DFT results

Crystal & Symmetry & Theory & Result \\
\hline
LiAgTe & F-43m, #216 & r2SCAN + SOC & VB split-off energy 0.65 eV; spin splitting ΔE_VB 0.00 meV; conduction-electron spin splitting 0.00 meV \\
Cd2Ge2As3P & C2 & r2SCAN + SOC & VB split-off energy 0.26 eV; spin splitting ΔE_VB 7 meV; spin-splitting parameter α of the valence band 0.48 eV Å; conduction-electron spin splitting 0.00 meV; linear spin-splitting coefficient of the conduction band 0.37 eV Å \\
ordered Mg0.5Zn0.5Se & P3m1, #156 & r2SCAN + SOC & VB split-off energy 0.37 eV; spin splitting ΔE_VB 0.00 meV; conduction-electron spin splitting 0.00 meV \\
Y6MgSi2S14 & P3, #143 & r2SCAN + SOC & VB split-off energy 0.10 eV; spin splitting ΔE_VB 0.00 meV; spin-splitting parameter α of the valence band 0.07 eV Å; conduction-electron spin splitting 0.00 meV \\
CuGa5Te8 & P-42m, #111 & r2SCAN + SOC & VB split-off energy 0.53 eV; spin splitting ΔE_VB 0.00 meV; spin-splitting parameter α of the valence band 0.24 eV Å; conduction-electron spin splitting 12 meV; linear spin-splitting coefficient of the conduction band 0.27 eV Å \\
Ag2GaAlTe4 & I-4, #82 & r2SCAN + SOC & VB split-off energy 0.66 eV; spin splitting ΔE_VB 18 meV; spin-splitting parameter α of the valence band 0.43 eV Å; conduction-electron spin splitting 0.00 meV; linear spin-splitting coefficient of the conduction band 0.06 eV Å \\
NaLi2LaAs2 & P-3m1, #164 & r2SCAN + SOC & VB split-off energy 0.26 eV; spin splitting ΔE_VB 0.00 meV; spin-splitting parameter α of the valence band 0.00 eV Å; conduction-electron spin splitting 0.00 meV; linear spin-splitting coefficient of the conduction band 0.00 eV Å \\
RaZrO3 & Pm-3m, #221 & r2SCAN + SOC & VB split-off energy 0.017 eV; spin splitting ΔE_VB 0.00 meV; spin-splitting parameter α of the valence band 0.00 eV Å; split-off gap in the conduction band 0.098 eV; conduction-electron spin splitting 0.00 meV \\
CuGaI2Br2 & C2, #5 & r2SCAN + SOC & VB split-off energy 0.20 eV; spin splitting ΔE_VB 0.00 meV; spin-splitting parameter α of the valence band 0.08 eV Å; conduction-electron spin splitting 2 meV; linear spin-splitting coefficient of the conduction band 0.09 eV Å \\
half-Heusler titanium nickel tin & - & r2SCAN + SOC & VB split-off energy 0.027 eV; spin splitting ΔE_VB 0.00 meV; conduction-electron spin splitting 4 meV; linear spin-splitting coefficient of the conduction band 0.17 eV Å \\
chalcopyrite zinc tin phosphide & - & r2SCAN + SOC & VB split-off energy 0.077 eV; spin splitting ΔE_VB 0.00 meV; conduction-electron spin splitting 0.00 meV \\
rock-salt rubidium bromide & Fm-3m, #225 & r2SCAN + SOC & VB split-off energy 0.49 eV; spin splitting ΔE_VB 0.00 meV; spin-splitting parameter α of the valence band 0.00 eV Å; conduction-electron spin splitting 0.00 meV; linear spin-splitting coefficient of the conduction band 0.00 eV Å \\
wurtzite zinc telluride & - & r2SCAN + SOC & VB split-off energy 0.87 eV; spin splitting ΔE_VB 0.00 meV; conduction-electron spin splitting 0.00 meV; linear spin-splitting coefficient of the conduction band 0.08 eV Å \\
LiScSe2 & R-3m, #166 & r2SCAN + SOC & VB split-off energy 0.43 eV; spin splitting ΔE_VB 0.00 meV; spin-splitting parameter α of the valence band 0.00 eV Å; conduction-electron spin splitting 0.00 meV; linear spin-splitting coefficient of the conduction band 0.00 eV Å \\
Rb2Cd2Te2S & C2/m, #12 & r2SCAN + SOC & VB split-off energy 0.52 eV; spin splitting ΔE_VB 0.00 meV; spin-splitting parameter α of the valence band 0.00 eV Å; conduction-electron spin splitting 0.00 meV; linear spin-splitting coefficient of the conduction band 0.00 eV Å \\
Cd6TiO8 & Fm-3m & r2SCAN + SOC & VB split-off energy 0.019 eV; spin splitting ΔE_VB 0.00 meV; spin-splitting parameter α of the valence band 0.00 eV Å; conduction-electron spin splitting 0.00 meV; linear spin-splitting coefficient of the conduction band 0.00 eV Å \\
CaLaAsTe & R3m, #160 & r2SCAN + SOC & VB split-off energy 0.50 eV; spin splitting ΔE_VB 0.00 meV; conduction-electron spin splitting 0.00 meV; linear spin-splitting coefficient of the conduction band 0.17 eV Å \\
LiTlS2 & I-42d, #122 & r2SCAN + SOC & VB split-off energy 0.064 eV; spin splitting ΔE_VB 0.00 meV; conduction-electron spin splitting 0.00 meV \\
CsAcSe2 & R-3m, #166 & r2SCAN + SOC & VB split-off energy 0.44 eV; spin splitting ΔE_VB 0.00 meV; spin-splitting parameter α of the valence band 0.00 eV Å; conduction-electron spin splitting 0.00 meV; linear spin-splitting coefficient of the conduction band 0.00 eV Å \\
CdAl2Te3Se & P1 & r2SCAN + SOC & VB split-off energy 0.71 eV; spin splitting ΔE_VB 0.00 meV; spin-splitting parameter α of the valence band 0.05 eV Å; conduction-electron spin splitting 0.00 meV; linear spin-splitting coefficient of the conduction band 0.16 eV Å \\
Rb2CeTeO6 & Fm-3m & r2SCAN + SOC & VB split-off energy 0.018 eV; spin splitting ΔE_VB 0.00 meV; spin-splitting parameter α of the valence band 0.00 eV Å; conduction-electron spin splitting 0.00 meV; linear spin-splitting coefficient of the conduction band 0.00 eV Å \\
CsKPdBr4 & Pmmm, #47 & r2SCAN + SOC & VB split-off energy 0.29 eV; spin splitting ΔE_VB 0.00 meV; spin-splitting parameter α of the valence band 0.00 eV Å; conduction-electron spin splitting 0.00 meV; linear spin-splitting coefficient of the conduction band 0.00 eV Å \\
TiMnIrSi & F-43m & r2SCAN + SOC & VB split-off energy 0.032 eV; spin splitting ΔE_VB 18 meV; conduction-electron spin splitting 0.00 meV \\
BaLaAgSeS2 & Cmcm, #63 & r2SCAN + SOC & VB split-off energy 0.13 eV; spin splitting ΔE_VB 0.00 meV; spin-splitting parameter α of the valence band 0.00 eV Å; conduction-electron spin splitting 0.00 meV; linear spin-splitting coefficient of the conduction band 0.00 eV Å \\
TiRuIrAl & F-43m, #216 & r2SCAN + SOC & VB split-off energy 0.19 eV; spin splitting ΔE_VB 27 meV; conduction-electron spin splitting 0.00 meV \\
Ag2BeGeSe4 & I-4 & r2SCAN + SOC & VB split-off energy 0.23 eV; spin splitting ΔE_VB 43 meV; spin-splitting parameter α of the valence band 0.48 eV Å; conduction-electron spin splitting 0.00 meV \\
C12H30Cl3CoN6 & R-3, #148 & r2SCAN + SOC & VB split-off energy 0.10 eV; spin splitting ΔE_VB 0.00 meV; spin-splitting parameter α of the valence band 0.00 eV Å; conduction-electron spin splitting 0.00 meV; linear spin-splitting coefficient of the conduction band 0.00 eV Å \\
ordered Ga0.75Al0.25P & I-42m, #121 & r2SCAN + SOC & VB split-off energy 0.075 eV; spin splitting ΔE_VB 0.00 meV; conduction-electron spin splitting 1 meV \\
LiTlTe2 & I-42d & r2SCAN + SOC & VB split-off energy 0.84 eV; spin splitting ΔE_VB 0.00 meV; spin-splitting parameter α of the valence band 0.09 eV Å; conduction-electron spin splitting 0.00 meV; linear spin-splitting coefficient of the conduction band 0.26 eV Å \\
YInSe3 & R3m, #160 & r2SCAN + SOC & VB split-off energy 0.37 eV; spin splitting ΔE_VB 0.00 meV; conduction-electron spin splitting 10 meV; linear spin-splitting coefficient of the conduction band 0.38 eV Å \\
ordered Ge0.1875Si0.8125 & P1, #1 & r2SCAN + SOC & VB split-off energy 0.096 eV; spin splitting ΔE_VB 0.00 meV; conduction-electron spin splitting 0.00 meV \\
Cs2SiCl6 & Fm-3m, #225 & r2SCAN + SOC & VB split-off energy 0.069 eV; spin splitting ΔE_VB 0.00 meV; spin-splitting parameter α of the valence band 0.00 eV Å; conduction-electron spin splitting 0.00 meV; linear spin-splitting coefficient of the conduction band 0.00 eV Å \\